| crystal | space group | case | method | remark | result |
|---|---|---|---|---|---|
| trigonal Nb3TeCl7 | P-3m1 | two-dimensional structure, 1-layer-thick film | vdW-DF2 | doubtful | ionization potential 5.78 eV |
| trigonal La2PbI2 | P-3m1 | neutral vacancy on the lead sublattice (V_Pb), relative to the pure elements, supercell of 35 atoms | HSE06+D3(BJ) | doubtful: it includes the strain energy of another functional's geometry | defect formation energy 3.19 eV |
| (100) tetragonal UCuPO surface | P4/nmm | 3.7 Å slab | HSE | - | magnetic moment 0.50 μ_B/atom |
| hexagonal LaPd2Al3 | P6/mmm | nickel substituting for palladium (Ni_Pd), 1-in-12 replacement | MACE-MPA-0 (machine-learned potential) | - | substitutional energy 0.84 eV |
| (0001) trigonal IrCu2 surface | P-3m1 | 6.3 Å slab | WC | doubtful: it includes the strain energy of another functional's geometry | specific surface energy 1.95 J m-2 |
| (010) monoclinic ordered Cd0.75Hg0.25Se0.25Te0.75 surface | Cm | 11.3 Å slab | r2SCAN+rVV10 | - | ionization potential 5.50 eV |
| La3Co3Sb | P63/m | - | PBEsol+DMFT | - | max. long-lived d moment (PM state) 0.483 Bohr magnetons; largest instantaneous d-electron local moment 1.502 Bohr magnetons; quasiparticle mass enhancement 1/Z 1.644 |
| monoclinic Ta3WS7Se | Cm | neutral interstitial sulfur (S_i), relative to the pure elements, supercell of 36 atoms | rVV10 | - | defect formation energy 1.63 eV |
| tetragonal ordered Cd0.5Hg0.5Se | I-42d | neutral vacancy on the cadmium sublattice (V_Cd), relative to the pure elements, supercell of 32 atoms | r²SCAN | - | defect formation energy 3.37 eV |
| (010) monoclinic RhPt2Ge4 surface | C2/m | 6.7 Å slab | WC | - | computed electronic band gap 0.00 eV |
| (0001) rhombohedral lanthanum yttrium oxide surface | R-3 | 10.2 Å slab | MACE-MPA-0 (machine-learned potential) | - | specific surface energy 1.00 J m-2 |
| trigonal In3AlGa2As3Sb3 | P31m | - | r²SCAN | - | ΔH_f -0.32 eV per atom |